Computed values

Crystal & Space group & System & Method & Electron work function [eV] \\
\hline
rhombohedral PSc$_{2}$Te$_{2}$ & R$\bar{3}$m & nanosheet, number of layers: 1 & HSE06+D3(BJ) & 5.76 \\